GGA-PBEsol run on cubic AlAs, H interstitial, charge state +1 (remark: rough, as an atom is too loosely held to be harmonic) finished: H–As stretching force constant for the nearest As atom = 11.7 eV/Å², H–Al stretching force constant for the nearest Al atom = 1.6 eV/Å², H–Al stretching force constant for the 2nd nearest Al atom = 0.1 eV/Å², H–As stretching force constant for the 2nd to 3rd nearest As atoms = 0.4 eV/Å², radial force constant per pair for the 3rd to 4th shortest H–Al distances = 0.1 eV/Å²